Calculated properties

Calculations on Co3In [Cmcm] with r2SCAN yield a calculated density of 8.94 g cm⁻³, a formation energy with respect to competing phases of 199 meV/atom, a cohesive energy per atom of 3.95 eV atom⁻¹ and an electronic DOS g(E_F) of 0.43 per eV per atom. Calculations on YMnO2(BO3) [No. 158] with r2SCAN+U (remark: the magnetic order is undecided) yield a net spin moment of 0.00 μ_B/atom. With r2SCAN, we obtain for half-Heusler ZrNiGe [F-43m] a bulk modulus of 150 GPa. Calculations on Ru2BeO [P3m1] with r2SCAN yield an E_form of -1.34 eV atom⁻¹. With r2SCAN, we obtain for YAg2ScO4 [No. 162] a calculated density of 5.69 g cm⁻³, a formation energy with respect to competing phases of 17 meV/atom and a cohesive energy per atom of 5.63 eV atom⁻¹. Calculations on Y5Co22Al3 [No. 65] with r2SCAN yield a mean atomic volume of 14.2 Å³ per atom. With r2SCAN, we obtain for Mo3Mn [No. 123] a mean atomic volume of 15.0 Å³ per atom. With G0W0@HSE06 with spin-orbit coupling, we obtain for BiHg4GaS4 [No. 216] (start: HSE06) an energy margin of the class assignment at the G0W0 level of 0.12 eV, an E_inv (G0W0, negative for inverted bands) of -0.12 eV and a persistent inversion energy in the single-shot GW approximation of -0.12 eV. With r2SCAN, we obtain for the (001) face of La2HfO5 [No. 15] a surface formation energy of 1.17 J/m^2. Calculations on Ba3Mo2As4 [No. 8] with r2SCAN yield a calculated density of 5.89 g cm⁻³, a formation energy with respect to competing phases of 98 meV/atom, a cohesive energy per atom of 4.09 eV atom⁻¹ and an electronic DOS g(E_F) of 0.25 per eV per atom. Calculations on FeRu3 [Pm-3m] with r2SCAN yield a net spin moment of 0.00 μ_B/atom. With r2SCAN+rVV10, we obtain for Sc2SnO4 [No. 29] a calculated E_g of 2.78 eV. Calculations on MnMoN2 [R3m] with r2SCAN yield a max. atomic moment of 3.83 μB, a J_s of 0.00 T and an energetic preference for ferromagnetism over the lowest-lying alternative ordering of -235 meV per magnetic atom. With r2SCAN, we obtain for ScSiO3 [P21/c] a mean atomic volume of 11.8 Å³ per atom. With Boltzmann transport with scattering in proportion to the density of states (r2SCAN's bands fitted to HSE06's, with spin-orbit coupling), we obtain for Sr3BiN [Pm-3m] (temperature: 900, bands: hse06) a Seebeck coefficient S at 900 K and zero doping for a scattering rate proportional to the density of states of 220 μV K⁻¹. Calculations on MgNiFeSnSe4 [No. 47] with r2SCAN+rVV10 yield an E_form of -0.59 eV atom⁻¹.